DFT-r2SCAN run on BaLaPd2P2 [P-3m1] finished: heat of formation = -1.3 eV per atom
DFT-HSE06 run on L12 PtPd3 (remark: without LO-TO splitting) finished: highest phonon wavenumber at q = 0 (without LO–TO splitting) = 221 cm-1
HISS run on Si2CN4 [Aea2, No. 41] finished: calculated bandgap = 6.5 eV
AFQMC run on Ag2BaSrSb2 [P-4m2, No. 115] finished: crystal binding energy relative to isolated atoms = 3.035 eV per atom
SevenNet-l3i5+D3(BJ) (machine-learned potential) run on NaGaSbH [P3m1, No. 156] finished: lowest zone-center optical phonon frequency (negative if imaginary) = 90.22 cm-1
DFT-r2SCAN run on PdSnIn2 [Cmmm, No. 65] finished: density of states N(E) averaged over approximately E_F ± 0.2 eV = 0.486 states/eV per atom, mean Fermi velocity ⟨v_F⟩ = 7.991 10⁵ m/s
CAM-B3LYP run on CdSiPAs [I2_12_12_1, No. 24], on the lattice of MgSiPAs finished: calculated bandgap = 4.3 eV
DFT-r2SCAN run on CaMgSe2 [R-3m, No. 166] (remark: without LO-TO splitting) finished: highest phonon wavenumber at q = 0 (without LO–TO splitting) = 290 cm-1
MGGAC run on LuInSi2O7 [C2, No. 5] finished: hole conductivity effective mass (directional harmonic mean) = 3.400 mₑ
DFT-r2SCAN run on Ba4SbAs [Cmcm, No. 63] finished: density of states N(E) averaged over approximately E_F ± 0.4 eV = 0.555 states/eV per atom, maximum zone-centre phonon frequency ω_max of the modelled cell = 121.0 cm-1, ΔH_mix relative to Ba2As (I4/mmm) and Ba2Sb (I4/mmm) = 13.52 meV per atom
DFT-PBEsol run on Mg2HfS3O [Cm, No. 8] (remark: doubtful) finished: CBM effective mass = 1.33 mₑ
PET-OMat-S (machine-learned potential) run on RuGeSi [P-62m, No. 189] (remark: doubtful: the cell is unstable against strain in DFT) finished: C44 = 22.31 GPa, polycrystalline Poisson's ratio ν (Hill average) = 0.462
DFT-PBEsol run on CdInPSe [R3m, No. 160], -4.5% uniaxial strain along [0001] finished: average volume per atom = 26 Å³/atom
Stillinger-Weber (force field) run on ZnHg3S2Se2 [C2] finished: B_0 = 64 GPa
DFT-HSE06 run on HfTiIr4Zn2 [P4/mmm, No. 123] finished: density of states N(E) averaged over approximately E_F ± 0.2 eV = 0.068 states/eV per atom
PET-OMat-S (machine-learned potential) run on YScPdZn [Amm2, No. 38] finished: heat of formation = -0.6 eV per atom